Simulation summary

ordered Sn0.125Si0.375Ge0.5 (space group #38), neutral interstitial hydrogen atom (H_i), 32-atom supercell, referenced to the pure elements by PET-OMAD-S (machine-learned potential) -> defect formation enthalpy ΔHf 0.8 eV